Within DD-PBE0 on HSE06 geometries, Cr incorporated on the Al sublattice in w-AlN (charge -2, spin 5/2, about C3v symmetry, nucleus: Al with 4 N at 1.88 to 1.89 Å, 5.1 Å from the atom with the most spin) is found to have a ²⁷Al C_Q of -0.61 MHz and a local spin population from Voronoi analysis of 0.004 electrons.
Tc incorporated on the Al sublattice in corundum (Al2O3) (charge -1, spin 1/2, about C3 symmetry, nucleus: Al with 6 O at 1.81 to 1.99 Å, 3.52 Å from the atom with the most spin, mean of 3 alike) was studied in PBEsol on HSE06 geometries, where its ²⁷Al C_Q equals -4.31 MHz and its local spin population from Voronoi analysis equals 0.001 electrons.